Computed values

SrBaSiO4 (No. 62) by r²SCAN => theoretical density 5.09 g/cm³, energy relative to the most stable decomposition products -13 meV atom⁻¹, crystal binding energy relative to isolated atoms 6.13 eV per atom
Na8SiO6 (No. 185) by r²SCAN => theoretical density 2.49 g/cm³, energy relative to the most stable decomposition products 38 meV atom⁻¹, crystal binding energy relative to isolated atoms 3.89 eV per atom